{"formula": "amorphous InGaZnO4 with 6.9 OH per nm²", "case": "surface Ga atom (bonded to 4 O, and to N of the adsorbate; 2.3 Å below the adsorbate-free surface's top heavy atom) beside intact adsorbed NH3, coverage 0.86 per nm²", "xc": "r²SCAN+rVV10", "remark": "one small patch, and a learned potential made the glass; the surface is metastable, as it has a lower form", "minimum bond distance r_min(Ga–O) [Å]": 1.86, "largest bonded Ga–O distance [Å]": 1.96, "Ga–N bond length to the adsorbate [Å]": 2.12}